Simulation summary

When NH2(ads) on C6H6-precovered Mo(110) with a C6H6 areal density of 1.1 × 10^14 cm⁻² (cell cross-section 1.75 nm^2) is calculated with r2SCAN+rVV10//rev-vdW-DF2 (remark: the same calculation in rev-vdW-DF2 missed its lab check on clean surfaces; the clean surface's cell may differ in width), the change in adsorption energy relative to the clean surface (positive = weaker binding) is 0.07 eV.